Computed values

1. bare GaP(110), reaction PH2C(CH3)3(g) → PHC(CH3)3* + H* (dissociative adsorption; PHC(CH3)3 goes to the Ga atom and H to the P atom) at two bonded surface atoms (bare Ga and bare P), 1.25 nm² cell: HSE06-D3(BJ)//r2SCAN+rVV10 (remark: its k-points omit Γ, so the gap may be too wide) calculated thin-slab band gap including surface states before the reaction 2.34 eV, top of the slab's occupied states referenced to vacuum before the step -6.03 eV, energy of the slab's lowest unoccupied state relative to the vacuum level before reaction -3.69 eV, calculated thin-slab band gap including surface states at the transition state 2.38 eV, calculated band gap Eg of the thin slab with its surface states in the product-adsorbed configuration 2.31 eV
2. m-HfO2(-111) fluorinated to 18.3 F atoms/nm², one impact of a neutral 5 eV F atom, incident along the normal, aimed at a point 0.1 Å from the highest Hf atom, on a line that passes 0.54 Å from F 1.8 Å above the top and 0.10 Å from Hf at the top, slab at 0 K, depths below the host's highest atom, negative above it: r2SCAN molecular dynamics (remark: the total energy wasn't well conserved; one trajectory, not a mean) kinetic energy carried by the projectile 1.3 fs into the trajectory 5.02 eV, kinetic energy carried by the projectile 10.1 fs into the trajectory 5.06 eV, kinetic energy carried by the projectile 19 fs into the trajectory 3.98 eV, kinetic energy carried by the projectile 23.7 fs into the trajectory 1.99 eV, kinetic energy carried by the projectile 35.1 fs into the trajectory 1.14 eV, kinetic energy carried by the projectile 54.6 fs into the trajectory 1.11 eV
3. amorphous In-Ga-Zn oxide (In:Ga:Zn = 5:1:6), Ga atom (bonded to 4 O; 3.88 Å from the defect) at an O vacancy with one H 2.6 Å away (charge -1; as H on metal; the missing O was bonded to 2 In and 2 Zn; the metals nearest to the vacant site are In at 1.6 Å, In at 1.9 Å, Zn at 2.6 Å, Zn at 2.7 Å and Zn at 2.9 Å): r2SCAN (remark: such values missed their lab check; a learned potential made the glass; it may ionize in a larger cell; metals trap two of the electrons, and in HSE06 such forms are almost never as stable as charge +1) ⁷¹Ga quadrupole coupling constant (C_Q) 20.5 MHz, electric field gradient asymmetry parameter 0.75
4. beta-Ga2O3 (space group C2/m), defect pair of Ga-site Fe and Ga-site Zn (Fe_{Ga}–Zn_{Ga}), charge +1, spin 3/2, on the Ga site with 4 O at a mean 1.84 Å and the Ga site with 6 O at a mean 2.00 Å, about C1 symmetry, nucleus: O with 1 Fe at 1.90 Å and 3 Ga at 1.92 to 2.17 Å, 1.9 Å from the atom with the most spin: DD-PBE0 on HSE06 geometries (remark: the ground state is unsure) isotropic ¹⁷O hyperfine constant A_iso -2.17 MHz, A_dip(¹⁷O) (A∥ = A_iso + 2A_dip) 5.24 MHz, nuclear quadrupole coupling constant of ¹⁷O -5.54 MHz, net unpaired spin inside the atomic Voronoi polyhedron -0.078 electrons